DFT results

crystal; space group; case; expt.; functional; calculated band gap [eV]
SiO2; P21/c; -0.75% biaxial strain in the (100) plane; unstrained SiO2 (quartz, P3121): band gap = 9.0 eV (approximate); DD-RSH-CAM; 10.98
BeP2; P2_1/c; at 5 GPa; -; DFT (r2SCAN); 1.17
Ti4IrCo; P4/mmm; +3.6% shear strain between [100] and [001]; -; MGGAC; 0.00
Sn2As2Se5; P3m1; -; -; r²SCAN+rVV10; 0.00
Na2CuSnCl6; R3; at 2 GPa; -; DFT (r2SCAN); 0.00
ZrSnSe2S2; P-4; +0.8% biaxial strain in the (110) plane; -; HSE06@PBE; 2.05
ordered W0.5Mo0.5O2; Amm2; -; -; DD-RSH-CAM; 1.50
In7NAs6; R3m; -1.6% biaxial strain in the (0001) plane; -; hybrid DFT (HSE06); 0.00
CuZnTe2; P3m1; -; -; r²SCAN+D3(BJ); 0.00
CaSn4Se5; R-3m; +1.2% shear strain between [0001] and [11-20]; -; DFT-PBEsol; 0.00
Ti2ZrRuN4; P-6m2; at 3 GPa; -; WC; 0.00
NbMo8; I4/mmm; -0.5% biaxial strain in the (001) plane; -; DFT-PBEsol; 0.00